Computed values

Hf2ZrS4Se2 (space group Cm)
functional: r2SCAN+rVV10
remark: doubtful: it includes the strain energy of another functional's geometry
ΔH_f: -1.77 eV per atom

ZrTi6Sn4 (space group R-3m)
functional: DFT (PBEsol)
ΔH_f: -0.47 eV per atom

In7P4As3 (space group Cm)
functional: DFT (PBEsol)
ΔH_f: -0.20 eV per atom

lutetium indium iodide (LuInI6) (space group No. 5)
functional: rev-vdW-DF2
ΔH_f: -1.23 eV per atom

Pd6AgAlGa intermetallic (space group No. 42)
functional: MS2
remark: doubtful: it includes the strain energy of another functional's geometry
ΔH_f: -0.48 eV per atom

strontium platinum silicide (SrPt2Si) (space group No. 180)
functional: DFT (r2SCAN)
ΔH_f: -1.06 eV per atom

Co2PdNi2 (space group I4/mmm)
functional: MACE-MPA-0 (machine-learned potential)
ΔH_f: 0.05 eV per atom

Y3FeAl3Sn2 intermetallic (space group No. 189)
functional: DFT (r2SCAN)
ΔH_f: -0.57 eV per atom

Cd5Zn3S3Se5 (space group No. 156)
functional: DFT (r2SCAN)
ΔH_f: -0.77 eV per atom

Bi2Si3O9 (space group P63/m)
functional: rev-vdW-DF2
remark: doubtful: it includes the strain energy of another functional's geometry
ΔH_f: -2.41 eV per atom

YRu2CP (space group Cmcm)
functional: DFT (r2SCAN)
ΔH_f: -0.82 eV per atom

calcium indium oxide (Ca3InO) (space group No. 221)
functional: hybrid DFT (HSE06)
ΔH_f: -1.43 eV per atom